Relaxed structures from a DFT study of the reaction HCOOH* → HCO* + OH* on Ru(0001) precovered with 1.3 chd per nm²

They can include metastable forms and reference structures, such as a clean host or a free molecule. Learned potentials proposed many of the starting structures, and made any amorphous part.

A slab (C12H16Ru100), relaxed in rev-vdW-DF2 with the first 50 atoms held:
128
Lattice="13.5531 0 0 -6.7765 11.7373 0 0 0 22.5" pbc="T T F"
Ru 0 1.565 6
Ru 2.711 1.565 6
Ru 5.421 1.565 6
Ru 8.132 1.565 6
Ru 10.842 1.565 6
Ru -1.355 3.912 6
Ru 1.355 3.912 6
Ru 4.066 3.912 6
Ru 6.777 3.912 6
Ru 9.487 3.912 6
Ru -2.711 6.26 6
Ru 0 6.26 6
Ru 2.711 6.26 6
Ru 5.421 6.26 6
Ru 8.132 6.26 6
Ru -4.066 8.607 6
Ru -1.355 8.607 6
Ru 1.355 8.607 6
Ru 4.066 8.607 6
Ru 6.776 8.607 6
Ru -5.421 10.955 6
Ru -2.711 10.955 6
Ru 0 10.955 6
Ru 2.711 10.955 6
Ru 5.421 10.955 6
Ru 1.355 0.782 8.138
Ru 4.066 0.782 8.138
Ru 6.777 0.782 8.138
Ru 9.487 0.782 8.138
Ru 12.198 0.782 8.138
Ru 0 3.13 8.138
Ru 2.711 3.13 8.138
Ru 5.421 3.13 8.138
Ru 8.132 3.13 8.138
Ru 10.843 3.13 8.138
Ru -1.355 5.477 8.138
Ru 1.355 5.477 8.138
Ru 4.066 5.477 8.138
Ru 6.777 5.477 8.138
Ru 9.487 5.477 8.138
Ru -2.711 7.825 8.138
Ru 0 7.825 8.138
Ru 2.711 7.825 8.138
Ru 5.421 7.825 8.138
Ru 8.132 7.825 8.138
Ru -4.066 10.172 8.138
Ru -1.355 10.172 8.138
Ru 1.355 10.172 8.138
Ru 4.066 10.172 8.138
Ru 6.777 10.172 8.138
Ru 8.124 6.263 10.245
Ru 0.001 1.563 10.277
Ru 2.712 1.571 10.274
Ru 5.421 1.57 10.275
Ru 8.135 1.565 10.279
Ru 10.841 1.559 10.279
Ru -1.354 3.916 10.264
Ru 1.359 3.922 10.275
Ru 4.066 3.904 10.279
Ru 6.779 3.916 10.268
Ru 9.491 3.92 10.275
Ru -2.709 6.259 10.261
Ru 0.004 6.258 10.252
Ru 2.72 6.264 10.267
Ru 5.413 6.255 10.264
Ru -4.067 8.607 10.273
Ru -1.37 8.612 10.274
Ru 1.361 8.611 10.287
Ru 4.065 8.599 10.28
Ru 6.763 8.608 10.291
Ru -5.424 10.958 10.284
Ru -2.711 10.961 10.265
Ru -0.001 10.959 10.288
Ru 2.696 10.96 10.27
Ru 5.425 10.96 10.278
Ru 1.358 0.785 12.344
Ru 4.068 0.785 12.339
Ru 6.78 0.796 12.343
Ru 9.47 0.801 12.338
Ru 12.214 0.807 12.336
Ru 0.024 3.121 12.331
Ru 2.7 3.136 12.342
Ru 5.433 3.134 12.338
Ru 8.121 3.126 12.334
Ru 10.856 3.082 12.327
Ru 1.347 5.447 12.322
Ru 6.813 5.441 12.318
Ru -0.022 7.828 12.327
Ru 8.123 7.854 12.323
Ru -4.081 10.208 12.329
Ru -1.355 10.212 12.327
Ru 1.313 10.194 12.335
Ru 4.08 10.21 12.341
Ru 6.814 10.19 12.338
Ru -1.352 5.42 12.372
Ru 4.084 5.444 12.36
Ru 9.508 5.467 12.38
Ru 5.45 7.808 12.409
Ru -2.711 7.862 12.398
Ru 2.686 7.878 12.45
H 4.185 10.556 14.178
C 4.266 6.868 14.35
H -0.257 7.721 14.313
C 10.181 5.639 14.446
C -1.951 5.185 14.46
H 4.398 5.766 14.487
C -3.552 7.076 14.488
C 2.923 7.388 14.536
C 2.727 8.806 14.531
C 5.415 7.715 14.579
C -2.449 7.989 14.573
H -1.88 4.115 14.724
H 8.998 7.466 14.718
H 2.142 6.704 14.88
H 6.325 7.184 14.884
H -2.712 9.009 14.876
H 1.741 9.16 14.852
C 3.878 9.715 14.914
H 9.43 5.037 14.978
C -1.097 7.505 15.058
H 6.009 9.664 15.31
H -0.036 5.634 15.393
C -1.069 6.015 15.394
C 5.144 8.983 15.363
H 3.523 10.391 15.714
H -0.779 8.113 15.925
H -1.457 5.893 16.427
H 5.019 8.705 16.43
